Computed values

Within RPBE//rev-vdW-DF2, Cu(iPr-amd) adsorbed on Al-terminated θ-CuAl2(001) precovered with 16.4 H per nm² (1.83 nm² cell, iPr-amd: N,N'-diisopropylacetamidinate) (remark: the same calculation in rev-vdW-DF2 missed its lab check on clean surfaces; the surface itself rearranges; the layer rearranges into a higher form than its reference, and a lower one may exist; may include a further rebuilding of the surface) is found to have an adsorption energy (negative if bound) of -2.35 eV and a change in adsorption energy from the clean surface (positive if weaker) of 0.52 eV.
Within DFT (r2SCAN), the V_O–Si_Hf pair in HZO [#7] (2Hf+1Zr-coordinated O site (mean 2.11 Å), net spin polarization 1 μB in the +1 charge state and 0 μB in the 0 charge state, +1 state taken in its metastable configuration) (remark: it has rearranged away from the named sites; one charge is never the lowest (negative U); the host also self-traps holes; such values missed their lab check) is found to have an emission width at 0 K (hole capture at charge 0) of 0.52 eV.
the gas-phase reaction CuF → Cu + F was studied in CCSD(T)//PBE0-D3(BJ) (remark: a large T1 diagnostic; the program warned about an electronic state), where its bond dissociation enthalpy at 298 K equals 408.7 kJ/mol.
Within DD-r2SCAN, the V_O–N_O pair in corundum (aluminium oxide) (spin magnetic moments of 0 and 1 μB in charge states +1 and 0, respectively) (remark: such values missed their lab check) is found to have an emission width at 0 K (electron capture at charge +1) of 0.76 eV and an emission width at 0 K (hole capture at charge 0) of 0.76 eV.
the dissociation step *Co(PF₃)₄ → *Co(PF₃)₃ + *PF₃ on the (0001) facet of Co was studied in harmonic transition-state theory on rev-vdW-DF2 (remark: this method missed its lab check on barriers), where its log10 of the forward rate constant in s⁻¹ (200 °C) equals 7.6, its log10 of the forward rate constant in s⁻¹ (300 °C) equals 8.5 and its log10 of the forward rate constant in s⁻¹ (400 °C) equals 9.2.
Within DFT (r2SCAN), Sᵢ in iridium dioxide [#136] (ground-state configuration, S kicks out O and occupies its site, 1 O neighbours, host O off lattice sites, S supplied by H₂S with H₂ evolved) (remark: not checked against measurements) is found to have a solution energy (without zero-point energy) of 4.55 eV and a solution energy (with zero-point energy) of 4.51 eV.
The Niᵢ–S_Si pair in c-silicon (charge 0, atom: Ni with 1 S at 2.17 Å and 5 Si at 2.29 to 2.60 Å, part of the defect) was studied in PBEsol ΔSCF on r2SCAN geometries (remark: such values missed their lab check, which had only other elements; one k-point can split like atoms by about 0.3 eV), where its core-level Ni 2p binding-energy shift (relative to interstitial Ni at charge 0) equals 0.27 eV.
Within TASK, a Ga vacancy with added 3 H near the interface of SiO2 on the polar faces of GaN (3.3 Å deep in GaN, interface 1, Ga-face (0001) GaN/SiO₂) (remark: one site in one model; one charge is only metastable; the same calculation in HSE06 missed its lab check) is found to have a transition level above valence band of GaN (+1/0) of -0.16 eV.
Within transition-state theory with Eckart tunneling on PW6B95-D3(BJ)//ωB97X-D3(BJ), the reaction of Ti(CH₃CH(CH₃)O)4 with Si₂H₆ in the gas phase to give TiH(CH₃CH(CH₃)O)3 and CH₃CH(CH₃)OSiH₂SiH₃ (remark: not checked against measurements) is found to have a log10 of the rate constant in cm³ molecule⁻¹ s⁻¹ (100 °C, high-pressure limit) of -21.9, a log10 of the rate constant in cm³ molecule⁻¹ s⁻¹ (200 °C, high-pressure limit) of -20.7, a log10 of the rate constant in cm³ molecule⁻¹ s⁻¹ (300 °C, high-pressure limit) of -19.8 and a log10 of the rate constant in cm³ molecule⁻¹ s⁻¹ (400 °C, high-pressure limit) of -19.2.
the reaction SiH2F* → SiH2* + F* on Co/Si-terminated CoSi2(110) was studied in harmonic transition-state theory on r2SCAN+rVV10//rev-vdW-DF2 (remark: the same calculation in rev-vdW-DF2 missed its lab check on barriers), where its log10 of the forward rate constant in s⁻¹ (200 °C) equals 3.5, its log10 of the forward rate constant in s⁻¹ (300 °C) equals 5.2, its log10 of the forward rate constant in s⁻¹ (400 °C) equals 6.3 and its log10 of the backward rate constant in s⁻¹ (300 °C, per site at unit coverages) equals 6.3.
Within scalar-relativistic Hartree-Fock, an isolated pair of neutral Hf and Tl atoms (lowest electronic state found, classical scattering by the repulsive part of the potential, by centre-of-mass energy) (remark: not checked against measurements) is found to have a momentum-transfer cross section (at 100 eV) of 5.89 Å², a momentum-transfer cross section (at 300 eV) of 3.80 Å², a momentum-transfer cross section (at 1000 eV) of 2.24 Å² and a momentum-transfer cross section (at 3000 eV) of 1.31 Å².
Within r2SCAN+rVV10, Re_Bi in BiSbTe₃ [#10] (alloy with an ordered atomic arrangement) (remark: the spin is unsure) is found to have a unpaired electrons (charge +1) of 3, a unpaired electrons (charge 0) of 2, a unpaired electrons (charge -1) of 1, a local moment on the Re atom (charge +1, in its PAW sphere) of 2.03 μB, a local moment on the Re atom (charge 0, in its PAW sphere) of 1.48 μB and a local moment on the Re atom (charge -1, in its PAW sphere) of 0.88 μB.